{"compound": "WSi2", "space_group": "I4/mmm", "system": "N diffusing interstitially, [001] direction, where diffusivity is lowest", "method": "RPBE + harmonic transition-state theory on rescaled r2SCAN geometries and vibrations", "remark": "not checked against measurements", "base-10 logarithm of the diffusivity D (m²/s) at 100 °C": -26.6, "base-10 logarithm of the diffusivity D (m²/s) at 400 °C": -16.8, "base-10 logarithm of the diffusivity D (m²/s) at 800 °C": -12.3, "activation energy for diffusion from the Arrhenius slope at 400 °C [eV]": 1.62, "log10 D_0 (D_0 in m²/s, T = 400 °C)": -4.7}
{"compound": "monoclinic HfO2", "system": "defect pair of a H interstitial and an O monovacancy, 3-coordinate O site, mean O–Hf bond length 2.08 Å, spin-only moments 0 μB (charge +3) and 1 μB (charge +2)", "method": "HISS", "remark": "one charge is never the lowest (negative U); the pair isn't bound at some charges; this method missed its lab check", "transition level ε(2+/3+) measured from the VBM [eV]": 4.14, "transition level ε(2+/3+) measured down from the CBM [eV]": 2.44}
{"compound": "zinc-blende InP", "space_group": "F-43m", "system": "Be on In's site next to P on In's site, charge 0, Cs symmetry, local vibrational mode: the 3rd highest of 13 found about its light atoms", "method": "HSE06 at r2SCAN's lattice", "remark": "further local modes may be missing", "harmonic mode frequency ω (64-site supercell, Brillouin zone sampled at one point) [1/cm]": 407}
{"compound": "HfZrO4", "space_group": "Pc", "system": "Sc on Hf's site next to a vacancy of O, polar orthorhombic phase, Hf and Zr in alternate (001) planes, charge +2, spin 1/2, on the O site with 2 Hf and 1 Zr at a mean 2.11 Å, about C1 symmetry, nucleus: O with 2 Zr at 2.02 to 2.30 Å and 1 Hf at 2.11 Å, 2.54 Å from the atom with the most spin", "method": "HSE", "smallest-magnitude principal value of the ¹⁷O hyperfine tensor [MHz]": 1.68, "¹⁷O A-tensor eigenvalue of intermediate magnitude [MHz]": 2.12, "largest-magnitude principal value of the ¹⁷O hyperfine tensor [MHz]": -53.4, "core spin-polarisation contribution to A_iso(¹⁷O) [MHz]": 15.7}
{"compound": "Al3Ni2", "space_group": "P-3m1", "system": "vacancy-mediated migration of Os, substituting for Al, as a complex with a vacant Al site", "method": "r²SCAN", "remark": "not checked against measurements; activation energies built on it missed their lab check", "barrier to migration parallel to the (001) plane [eV]": 1.48, "upper bound on the migration barrier for three-dimensional diffusion [eV]": 1.57, "highest saddle-point energy for solute jumps, relative to the most stable solute–vacancy pair [eV]": 1.48}
{"compound": "W–N bond cleavage in WO2(OH)-NHWO2OH (a cluster model of an oxidized tungsten nitride surface) by HCl in aqueous solution", "system": "microsolvated by 3 additional H2O, c(preassociated etchant) = 1 mol/L, entering ligand first adds to the metal center", "method": "LC-ωPBE-D3(BJ)/SMD//B3LYP-D4", "remark": "this method missed its lab check; includes the metal's uptake of water; the metal may hold too few waters; forms with a further bridge, which can be much lower, were left out", "Gibbs free energy of association of the separated reactants into the reactant complex at 25 °C [kJ/mol]": -54.0, "Gibbs free energy change at 25 °C from the separated reactants to transition state 1 (W-Cl bond-forming step) [kJ/mol]": -33.8, "relative free energy of the pre-cleavage intermediate carrying a new non-aqua ligand on the metal (25 °C, sum of isolated reactants set to zero) [kJ/mol]": -67.2, "Gibbs energy at 25 °C of the second transition state, where the tungsten–nitrogen bond breaks, referenced to infinitely separated reactants [kJ/mol]": -35.4, "product-complex free energy at 25 °C, referenced to the free reactants [kJ/mol]": -110.5}
{"compound": "α-quartz SiO2(10-10) with 7.6 vicinal silanols per nm², after replacing 7.6 OH per nm² by F", "system": "periodic surface cell, 1.31 nm² in area", "method": "HSE06//r2SCAN+rVV10", "ΔV_vac relative to the unmodified surface, referenced to the bulk-like potential in the slab interior [eV]": 0.93}
{"compound": "bare Ge(100), with buckled dimers (p(2×2))", "system": "Si atom (in SiH3; bonded to 3 H, and to Ge of the surface) of the adsorbed product of the step SiH3(NiPr2) → SiH3* + NiPr2*, coverage 0.78 per nm²", "method": "HSE06 ΔSCF on r2SCAN+rVV10 geometries", "remark": "its lab check passed, but had no case like this; the product may have lower forms", "Si 2p3/2 core-level binding energy (CLBE, from the surface's pre-adsorption vacuum level, aligned to one measured peak) [eV]": 104.71}
{"compound": "pristine (110) surface of rutile GeO2", "system": "ordered monolayer of the carboxylic acid C7H6O2 (R-COOH → RCOO* + H*, R = phenyl, H* on a surface anion), coverage 4.2 molecules nm⁻², 3 per surface cell", "method": "r2SCAN+rVV10 on rev-vdW-DF2 geometries", "remark": "not checked against measurements; sensitive to the slab's thickness", "ΔE_rxn per molecule (vs uncoated surface + gas, negative if favourable) [eV]": -2.34}
{"compound": "antipolar Pbca phase of ZrO2 with Sr and W substituted on 3.12% and 3.12% of the cation sites, respectively", "system": "fully relaxed, single Zr30SrWO64 SQS", "method": "GGA-PBEsol", "remark": "not checked against measurements", "shortest lattice parameter of the pseudocubic cell [Å]": 5.034, "intermediate pseudocubic lattice constant [Å]": 5.084, "largest of the three pseudocubic cell lengths [Å]": 5.254}
{"compound": "V_O defect in the vicinity of the interface between a-Al2O3 and the (11-20) surface of ZnO", "system": "5.5 Å into the ZnO from interface 1, total charge +2, reaction: H in the O vacancy + H on a nearby anion → the vacancy + H2", "method": "r2SCAN + harmonic transition-state theory", "remark": "one path at one site in one model; the reactants have a lower arrangement; only H's modes are counted; no tunnelling; not checked against measurements", "KIE (k_H/k_D) of the forward reaction at 125 °C": 3.4, "KIE (k_H/k_D) of the forward reaction at 400 °C": 2.2}
{"compound": "splitting of Ru(CO)2* into Ru(CO)* + CO* on the mixed aluminum/ruthenium-terminated RuAl(110) surface", "method": "rev-vdW-DF2", "transition-state Ru–C bond length for the bond being broken [Å]": 3.16, "ν_imag of the transition state (magnitude, slab frozen) [1/cm]": 69, "net Bader charge of the adsorbate at the transition state [e]": -1.57, "ZPE difference between transition state and initial state [eV]": 0.00}
{"compound": "H-saturated diamond(100)-(2×1) dimer rows, one H per dimer atom", "system": "etch step H2O2(g) → H2O (near the surface, with no covalent bond to it) + O (on a further C and a further H), with the surface's C-H parted (the first reaction of H2O2 near the C-C back bond of (*C)2(*CH)CH), periodic surface cell, 1.01 nm² in area", "method": "RPBE//r2SCAN+rVV10", "remark": "r2SCAN+rVV10 missed its lab check on barriers; another bond may react more easily; its electronic state is in doubt", "reaction barrier with respect to the adsorbed reactant [eV]": 1.39, "transition state energy with respect to the separated reactants [eV]": 1.47, "reverse activation barrier, E_a,rev [eV]": 3.96, "effective barrier, defined as the largest rise from any state to a later state [eV]": 1.47}
{"compound": "4H-SiC", "space_group": "P63mc", "system": "Au on Si's site, 4H polytype, charge -2, spin 1/2, on the hexagonal site of Si, about Cs symmetry, nucleus: C with 3 Si at 1.81 to 1.84 Å and 1 Au at 2.14 Å, 2.14 Å from the atom with the most spin, mean of 2 alike", "method": "r2SCAN on HSE06 geometries", "spin-up minus spin-down electron count in the atom's Voronoi cell [electrons]": 0.230}
{"compound": "β-Si3N4", "space_group": "P6_3/m", "system": "Si-site Ir, charge 0, spin 1/2, about Cs symmetry, nucleus: Ir with 5 N at 1.86 to 2.49 Å, part of the defect and with the most spin", "method": "DD-PBE0 on HSE06 geometries", "spin-up minus spin-down electron count in the atom's Voronoi cell [electrons]": 0.571}
{"compound": "reaction H2* → 2 H* on Si-terminated MnP-type RhSi(011) (axes b < a < c) precovered with 8.8 Cl per nm²", "system": "slab area 1.58 × 10⁻¹⁴ cm² per cell", "method": "RPBE//rev-vdW-DF2", "remark": "it binds differently on the clean surface", "E_TS(covered) − E_TS(clean), both relative to the gas phase [eV]": -0.10}
{"compound": "substitutional Ga on the Si site near the a-SiO2/a-InGaZnO4 interface, model 2", "system": "5.7 Å into the amorphous SiO2 from interface 1, at a site bonded to 4 O, Fermi level at the VBM of amorphous InGaZnO4, against α-Ga and Si", "method": "HISS", "remark": "one site in one model; a hybrid's energy for a metal is a doubtful reference; not checked against measurements", "ΔH_f (q = 0) [eV]": 6.21, "ΔH_f (q = -1) [eV]": 6.93}
{"compound": "Ru at the Σ9 (114)[1-10] symmetric tilt grain boundary in bcc W", "system": "substituting for W, 2.35 solute atoms per nm²", "method": "PBEsol + Landauer transport", "remark": "the same calculation in r2SCAN missed its lab check on pure metals' clean boundaries; may not be converged", "change in specific resistance relative to the clean grain boundary [fΩ m²]": 0.12, "resistance-area product [fΩ m²]": 1.34, "average electron reflection coefficient [%]": 56.1, "Landauer conductance divided by cross-sectional area [×10¹⁵ S/m²]": 0.4178}
{"compound": "pristine (110) surface of rutile SnO2", "system": "ordered monolayer of the thiol C7H8S (R-SH → RS* + H*, R = benzyl, H* on a surface anion), coverage 4.66 molecules nm⁻², 2 per surface cell", "method": "optB88-vdW on rev-vdW-DF2 geometries", "remark": "not checked against measurements; sensitive to the slab's thickness", "ΔE_rxn per molecule (vs uncoated surface + gas, negative if favourable) [eV]": -1.85}
{"compound": "MoSi2", "space_group": "I4/mmm", "system": "cleavage through a sheet of W on Mo sites in the (001) plane, C11b structure, 2.44 W per nm² or 1 per 4 primitive cells of the plane, neutral cell, cut between atomic planes 1.33 Å apart, with Si outermost on both sides, with W on the relaxed surface after cleaving", "method": "r²SCAN", "W Bader charge [e]": 0.00, "shortest tungsten-silicon distance [Å]": 2.568, "signed perpendicular distance Δz of W above the outermost atom of the host [Å]": -1.22}
{"compound": "zinc-blende SiGe", "system": "defect pair of Ge-site P and Si-site Ga, an ordered alloy, charge 0, atom: Ge with 3 Si at 2.38 to 2.40 Å and 1 Ga at 2.42 Å, 2.4 Å from the defect", "method": "PBEsol ΔSCF on r2SCAN geometries", "remark": "such values missed their lab check; one k-point can split like atoms by about 0.3 eV", "change in germanium 2p binding energy from its perfect-crystal value [eV]": -0.29}
{"compound": "bare Al(111)", "system": "ordered monolayer of the phosphonic acid C12H11O3P (R-PO(OH)2 → RPO3H* + ½ H2, R = biphenyl-4-yl), 4.84 molecules per nm², 2 per cell", "method": "BEEF-vdW on rev-vdW-DF2 geometries", "remark": "this kind of calculation missed its lab check; such changes were mostly too negative; a thicker slab binds a little more weakly", "work function shift relative to the uncoated surface [eV]": -2.08}
{"compound": "B on Si's site with added H near the interface of SiO2 on Si(001) (model 2)", "system": "8.0 Å into the Si from interface 1", "method": "HSE", "remark": "one site in one model; one charge is only metastable; the passivant doesn't stay bonded at the defect; its depth differs with its charge; this method missed its lab check", "ε(0/-2) − E_VBM, Si [eV]": 1.35, "ε(-1/-2) − E_VBM, Si [eV]": 1.35}
{"compound": "CHCHNH(ads) → CHCHN(ads) + H(ads) on CoSi2(110) with mixed Co/Si termination", "method": "r2SCAN+rVV10//rev-vdW-DF2", "remark": "the same calculation in rev-vdW-DF2 missed its lab check", "energy barrier for the surface reaction from the adsorbed initial state [eV]": 1.48}